First-principles data

Within HSE12, orthorhombic ZnMgSSe in Pmm2, orthorhombic (biaxial ε_∥ = -1%, (001) plane) is found to have an atomic volume of 22.6 Å3/atom.
Within r2SCAN meta-GGA, monoclinic WLuO4 in P2/c, monoclinic is found to have a lowest zone-center optical phonon frequency (negative if imaginary) of 81.98 cm-1.
Within DFT-LDA, tetragonal Sc4SiSe3 in I4/mmm, tetragonal (uniaxially strained by +2% along [100]) is found to have a density of electronic states g(E) within roughly 0.2 eV on either side of the Fermi level of 0.411 states/eV per atom, an elastic strain energy of 4.883 meV atom⁻¹ and a uniaxial tensile stress (negative in compression) of 4.023 GPa.
monoclinic Al5Ag2 in C2/m, monoclinic was studied in EAM (force field), where its bulk elastic modulus equals 98 GPa.
trigonal Hg2Zn2SeTe3 in P3m1, trigonal was studied in DFT (PBEsol), where its lowest zone-center optical phonon frequency (negative if imaginary) equals 20.39 cm-1.
Mg2ZrO4 in C2/m was studied in DFT (PBEsol), where its atomic volume equals 12.9 Å3/atom.
La2S3 in C2/m was studied in r2SCAN meta-GGA, where its avg. NN distance at the La site (6 neighbors) equals 2.917 Å.
Within DFT-LDA, tetragonal Cu3SbTe4 in I-42m, tetragonal is found to have a calculated E_gap of 0.00 eV.